First-principles data

Crystal & Space group & Theory & Bulk modulus K [GPa] \\
\hline
Zn$_2$Ag$_4$Si$_2$Se$_7$S & P1 & PBEsol & 60 \\
Ir$_3$CoBa$_2$As$_4$ & C222 & PET-OMat-S (machine-learned potential) & 75 \\